Within r²SCAN, an O atom (bonded to 2 Ga and 1 Zn; 3.33 Å from the defect) at interstitial H (charge +1; as a hydroxyl; nearest metals Ga at 2.4 Å, Zn at 2.7 Å, Zn at 2.9 Å, Zn at 2.9 Å and Ga at 3.1 Å) in a-InGaZnO4 at a low density of 5.24 g/cm³ (remark: such values missed their lab check; a learned potential made the glass) is found to have a ¹⁷O C_Q of -3.90 MHz and an asymmetry parameter of the nuclear quadrupole interaction of 0.86.